Computed values

[r2SCAN meta-GGA] Ti4CP2N in #164: E_f = -1.37 eV atom⁻¹